DFT results

compound  case  method  remark  NQCC C_Q for ¹⁷O [MHz]
amorphous Ga-Zn-O with Ga:Zn = 2:1  O atom (bonded to 1 Ga and 2 Zn at 1.82 to 1.91 Å) (the higher in coupling of 2 such), quenched structure 4, no defects  HSE06 on r²SCAN geometries  such values missed their lab check; a learned potential made the glass  6.04